Crystal	System	Functional	Remark	Result
one Cl atom replacing one O atom in a-InGaZnO4 cooled at a rate of 3 K ps⁻¹	fourfold-coordinated O site, originally 1.88 Å from Ga, 2.02 and 2.10 Å from two Zn, 2.29 Å from In	HSE06 (relaxed in HSE06)	a learned potential made the glass; not checked against measurements; one site in one model; includes a lasting rearrangement of the glass	reaction energy of filling the O vacancy (negative if favourable) (from ½Cl2, charge 0 when empty and +1 when filled, Fermi level at the conduction band minimum) -2.12 eV; reaction energy of filling the O vacancy (negative if favourable) (from ½Cl2, charge +2 when empty and +1 when filled, Fermi level at the conduction band minimum) -1.79 eV
cubic indium oxide	pair made of interstitial fluorine and interstitial fluorine (F_{i}–F_{i}), charge -1, spin 1/2, about C1 symmetry, nucleus: In with 1 F at 2.16 Å and 6 O at 2.16 to 2.26 Å, 2.16 Å from the atom with the most spin	hybrid DFT (HSE06)	-	quadrupole coupling eQVzz/h of ¹¹⁵In -108 MHz; field-gradient asymmetry η 0.49; net spin on the atom (in its Voronoi cell) -0.005 electrons; net s spin on the atom (in its PAW sphere) -0.003 electrons; net p spin on the atom (in its PAW sphere) -0.005 electrons; net d spin on the atom (in its PAW sphere) -0.001 electrons
β-silicon nitride	interstitial gold (Au_{i}), charge 0, spin 1/2, about C3h symmetry, nucleus: Si with 4 N at 1.72 to 1.75 Å, 3.09 Å from the atom with the most spin, mean of 6 alike	hybrid DFT (HSE06)	the isotropic part lacks core polarization	isotropic ²⁹Si hyperfine coupling a -0.82 MHz; axial ²⁹Si hyperfine coupling b (A∥ = a + 2b) -0.55 MHz
aqueous Si–Si hydrolysis of the silicon model cluster SiH(OH)2–SiH3	neat H₂O, direct path not via an adduct, 3 added explicit H₂O	ωB97M-V/SMD//B3LYP-D4	this method missed its lab check	Gibbs energy of the reactant complex relative to the separated reactants (25 °C) 8.9 kJ/mol; Gibbs energy of the first transition state relative to the separated reactants (Si-O forms, Si-Si breaks and H transfer, 25 °C) 93.9 kJ/mol; Gibbs energy of the intermediate relative to the separated reactants (with the bond broken and a new group on the center, 25 °C) 70.9 kJ/mol; Gibbs energy of the product complex relative to the separated reactants (25 °C) -105.5 kJ/mol
interstitial O2 molecule in 2:1:2 amorphous In-Ga-Zn oxide (ratio In:Ga:Zn)	at a site beside a void where it rests at charge 0 as a triplet O2 molecule, with O bonded to Zn at 2.35 Å, and O bonded to In at 2.56 Å	DFT (r2SCAN)	a learned potential made the glass; not checked against measurements, and a related check on crystals missed; one site in one model	effective correlation energy U 0.13 eV
gas-phase dissociation GaMe3(PH3)⁻ → GaMe2(PH3)⁻ + CH3	-	ωB97M-V//ωB97X-D3(BJ)	not checked against measurements; the ion is at best metastable; a dipole-bound anion wouldn't show in this basis	dissociation energy at 0 K 2.14 eV
bare wurtzite ZnO(10-10)	reaction Zn(CH3COO)2* + 2 H* (on O) → Zn vacancy holding 2 H + Zn(CH3COO)2(g) at a top Zn atom (originally bonded to 3 O), 1.34 nm² cell	RPBE//r2SCAN+rVV10	not checked against measurements; a state may be metastable	desorption energy of the etch product 1.55 eV
wurtzite gallium nitride	pair made of the gallium vacancy and substitutional iron on the gallium site (VGa–FeGa), charge -2, spin 3, about C1 symmetry, nucleus: Fe with 4 N at 1.84 to 2.00 Å, part of the defect and with the most spin	hybrid DFT (HSE06)	transition-metal guests' couplings missed their lab check; the orbital term is left out, and may be large	isotropic ⁵⁷Fe hyperfine coupling a -11.4 MHz; axial ⁵⁷Fe hyperfine coupling b (A∥ = a + 2b) -0.40 MHz
gas-phase reaction [FeI2]2 → 2 FeI2	-	ωB97M-V//PBE0-D3(BJ)	spin-contaminated; a ground state's spin is unsure	dissociation enthalpy at 298 K 157.6 kJ/mol; Gibbs energy of reaction at 298 K and 1 bar 106 kJ/mol; Gibbs energy of reaction at 500 K and 1 bar 69 kJ/mol; Gibbs energy of reaction at 700 K and 1 bar 31 kJ/mol
N(CH3)3_ad → CH3N(CH2)CH3_ad + H_ad on δ-Ni2Si (100) (Ni-terminated, axes b < a < c)	-	optB88-vdW//rev-vdW-DF2	not checked against measurements	reaction energy (each species adsorbed separately) 0.60 eV
reaction RhCl2(NH2)⁺(g) → RhCl(NH2)(g) + Cl⁺(g)	-	ωB97M-V//ωB97X-D3(BJ)	not checked against measurements; a ground state's spin is unsure	dissociation energy at 0 K 6.36 eV
a-SiO2 with 4.1 OH/nm²	etch step (*O)3Si(OH) + HCl(g) → (*O)2SiCl(OH) + *OH (HCl breaking the Si-O back bond), four-coordinate silicon site, initial bond distances to oxygen 1.60, 1.63, 1.64 and 1.64 Å, 1.45 nm² cell	ωB97M-V//r2SCAN+rVV10 with a CCSD(T) cluster correction	r2SCAN+rVV10 missed its lab check on barriers; one patch of a glass that a learned potential made; one site of one small amorphous model; the surface is metastable, as it has a lower form	activation barrier (from the adsorbed state) 1.56 eV; transition-state energy (relative to the separated reactants) 1.23 eV; reverse barrier 1.67 eV
gas-phase dissociative electron attachment e⁻ + InMe(O2CH) → In(O2CH) + CH3⁻	-	ωB97M-V//ωB97X-D3(BJ)	not checked against measurements	thermochemical threshold energy at 0 K 0.69 eV
the gas-phase dissociative electron attachment e⁻ + PH2Me → PHMe⁻ + H	-	r2SCAN-D4//ωB97X-D3(BJ)	not checked against measurements	thermochemical threshold energy at 0 K 2.54 eV
T-phase (P42/nmc) Hf0.5Zr0.5O2 (112) film with 8 layers of metal ions and vacuum on both sides	layered order with alternate Hf and Zr planes, 3.6 × 3.6 × 5.2 Å reference cell for indices, +1.5% biaxial lattice strain, no surface passivation	HSE06 on r2SCAN+rVV10 geometries	not checked against measurements; it may have no barrier to the lower form; only metastable; the k-mesh can miss a band edge	ionisation energy (mean of both faces) 6.96 eV; electron affinity (mean of both faces) 2.01 eV; computed band gap (counting any surface states) 5.0 eV
t-ZrO2:Cr (P42/nmc) with 12.5% Cr on the cation sublattice and 3.12% charge-compensating V_O on the O sublattice	zero stress, one Zr28Cr4O62 special quasirandom structure (SQS)	DFT (r2SCAN)	the same calculation in r2SCAN+rVV10 missed its lab check; the tetragonal cell is distorted, and is tetragonal only on average	energy relative to the polar Pca21 phase -16.1 meV per formula unit